Simulation summary

r²SCAN run on rock-salt hafnium(IV) carbide (Fm-3m), bromine-on-carbon substitution, 1 of 16 replaced finished: ΔE_sub = 2.73 eV
r²SCAN run on AuSnSb (P213), (001) surface, 6.6 Å thick film (remark: doubtful: the cells may differ in a second way, such as a distortion that only some of them made, so their differences needn't come from the stated change) finished: γ_surf = 0.51 J m-2
r2SCAN+rVV10 run on CuAl2-type Ta2Ni (I4/mcm), vanadium-on-nickel substitution, 1 of 8 replaced finished: density of states within about 0.4 eV of the Fermi energy = 0.866 states/eV per atom
MACE-MPA-0 (machine-learned potential) run on MoFePtNi (I-4m2) finished: lowest zone-centre optic mode frequency (negative when imaginary) = 134.6 cm-1